DFT results

Calculations on V8W5 (R-3m) with r²SCAN yield a formation enthalpy of 0.03 eV/atom. Calculations on Tl2USbTe4 (P2/m) with r2SCAN+rVV10 yield a formation enthalpy of -0.53 eV/atom. Calculations on Ni2In-type MnCoSi (P6_3/mmc) with r²SCAN yield a formation enthalpy of -0.37 eV/atom. Calculations on Mn5Ge3 (P6_3/mcm) with r²SCAN yield a formation enthalpy of -0.19 eV/atom. With r2SCAN+rVV10, we obtain for CsK3ZnSb2 (P6_3/mmc) a formation enthalpy of -0.57 eV/atom. Calculations on Mg3Ga (Pm-3m) with r²SCAN yield a formation enthalpy of -0.08 eV/atom. With r²SCAN, we obtain for BaPdO3 (P6_3/mmc) a formation enthalpy of -1.64 eV/atom. With r2SCAN+rVV10, we obtain for Cs2KCmI6 (Fm-3m) a formation enthalpy of -1.65 eV/atom. With r2SCAN+rVV10, we obtain for Cs2NaAcI6 (Fm-3m) a formation enthalpy of -1.71 eV/atom. With r²SCAN, we obtain for Sr2PtAu3 (Pmm2) a formation enthalpy of -0.77 eV/atom. With r²SCAN, we obtain for CrPd8Pt2 (C2/m) a formation enthalpy of -0.08 eV/atom. Calculations on MnVTe4 (P2/m) with r2SCAN+rVV10 yield a formation enthalpy of -0.43 eV/atom. With r2SCAN+rVV10, we obtain for Bi2ZnO4 (C2/m) a formation enthalpy of -1.35 eV/atom. Calculations on ordered InSb0.75P0.25 (Pmm2) with r2SCAN+rVV10 yield a formation enthalpy of -0.21 eV/atom. Calculations on AuZr2S4 (Fd-3m) with r²SCAN yield a formation enthalpy of -1.40 eV/atom. Calculations on Rb3U2TiTe6 (C2/m) with r2SCAN+rVV10 yield a formation enthalpy of -1.16 eV/atom.